Calculated properties

Calculations on Y3InO in Pm-3m with r2SCAN+rVV10 yield a total magnetic moment per atom of 0.00 μB/atom.